DFT results

hydroxylated wurtzite ZnO(0001), with 5.6 bridging OH per nm², surface Zn atom (bonded to 4 O; 1.3 Å below the adsorbate-free surface's top heavy atom; one of 2 alike) beside intact adsorbed BF3, coverage 0.92 per nm² by PBEsol ΔSCF on r²SCAN+rVV10 geometries (remark: its lab check passed, but had no case like this; the slab has an unscreened polarization field; the slab's own field lowers the top's lines by roughly 0.2 eV against the substrate's; its calibration, in a metal, may not carry over; a bond of the surface opens) → core-level Zn 2p3/2 binding energy (from the vacuum level of the adsorbate-free surface, calibrated to one measured line) 1024.40 eV